According to r2SCAN+rVV10, tungsten substituted on the hafnium site at the 180° domain wall on (100) in ferroelectric Pca2_1 HfO$_2$ (wall without tetragonal-mode reversal or polar-layer shift, one q = +2 defect per 51 Å² of wall, located at (0, 0, 0) in the non-polar parent cell) has a minimum W bond length at the lowest-energy domain-wall site of 1.83 Å, a W Bader charge at the energetically favored wall site of 3.15 e, a shortest W bond length in the preferred domain of 1.83 Å and a Bader atomic charge of W in the domain where it is most stable of 3.15 e. At the LAK on r2SCAN geometries level, an O atom (bonded to 1 In and 3 Zn; 2.73 Å from the defect) at interstitial H (charge -1; as a hydroxyl; nearest metals Zn at 2.4 Å, In at 2.5 Å, Zn at 2.6 Å, In at 2.7 Å and Zn at 2.7 Å) in amorphous In-Zn oxide (In:Zn = 1:2) (remark: such values missed their lab check; a learned potential made the glass; it may ionize in a larger cell; metals trap two of the electrons, and in HSE06 such forms are almost never as stable as charge +1) shows a ¹⁷O quadrupolar coupling constant C_Q of 0.78 MHz. At the r2SCAN meta-GGA level, an O atom (bonded to 2 In, 1 Ga and 1 Zn at 1.87 to 2.23 Å) in amorphous oxide with a metal composition of In:Ga:Zn = 2:3:1 (sample 8, generated by quenching, no defect introduced) (remark: such values missed their lab check; a learned potential made the glass) shows a ¹⁷O quadrupolar coupling constant C_Q of 2.84 MHz and an electric field gradient asymmetry parameter of 0.81. At the ωB97X-D3(BJ) level, the gas-phase oxidative addition of SiH$_2$Cl$_2$ to (acetylacetonato)(1,5-cyclooctadiene)rhodium, giving Rh(SiH$_2$Cl)(acac)(cod)Cl (acac: acetylacetonate, cod: 1,5-cyclooctadiene) (remark: a species has a lower, rearranged form) shows a molar reaction entropy Δ$_r$S at T = 298 K and p = 1 bar of -188.5 J/(mol K) and a ZPE contribution to the enthalpy of reaction of 8.3 kJ/mol. At the LAK on r2SCAN geometries level, a Zn atom (with a share of the trapped electrons; neighbours O at 1.91, 1.99 and 2.16 Å; nearest metal Ga at 2.34 Å; 2.56 Å from the defect) at interstitial H (charge -1; as a hydroxyl; nearest metals Zn at 2.5 Å, Ga at 2.5 Å, Zn at 2.6 Å, Ga at 2.8 Å and Ga at 3.0 Å) in gallium zinc oxide (amorphous, 5 Ga per 1 Zn) (remark: such values missed their lab check; a learned potential made the glass; metals trap two of the electrons; the sign means little, as η is near 1) shows a ⁶⁷Zn quadrupole coupling C_Q (eQV_zz/h) of -27.6 MHz and an electric field gradient asymmetry parameter of 0.94. At the binary-encounter-Bethe (BEB) theory on G0W0 levels//ωB97X-D3(BJ) level, gaseous AsOCl2 (name: dichlorooxoarsenic) (remark: not checked against measurements) shows a Maxwellian EII rate coefficient at kT_e = 2 eV of 1.7e-16 m³/s, a Maxwellian EII rate coefficient at kT_e = 3 eV of 1.7e-15 m³/s, a Maxwellian EII rate coefficient at kT_e = 5 eV of 1.3e-14 m³/s and a Maxwellian EII rate coefficient at kT_e = 10 eV of 7.5e-14 m³/s. At the PBEsol on rescaled r2SCAN geometries level, the S-F pair (S on the Ru site, F displaced off-centre within a vacant Ru site) in Ru [P6$_3$/mmc, #194] (cell with 96 lattice sites, actual separation 2.59 Å, nominal site separation 2.71 Å, no bridging host atom, F 3-fold coordinated to Ru) (remark: the same calculation in r2SCAN missed its lab check on indium's pairs in Cu and Ag; may include binding to the vacancy beside F; the interaction reaches far, so further shells and periodic images may matter) shows a binding energy of the complex (positive if association is favoured) of 1.028 eV. According to PBEsol on rescaled r2SCAN geometries, an additional N atom in a-Ta$_{50}$C$_{25}$N$_{25}$ (in one cell, at the highest saddle of the easiest endless path, with nearby atoms Ta 2.01, C 2.06, Ta 2.09, Ta 2.13 Å away, without zero-point energy) (remark: not checked against measurements; exchange with the host's own atoms wasn't searched, and may be easier; for H in metallic glasses such barriers are mostly above the measured ones; a learned potential made the glass) has an overall activation barrier per atom for permeation from N$_2$ in the gas phase of 1.16 eV.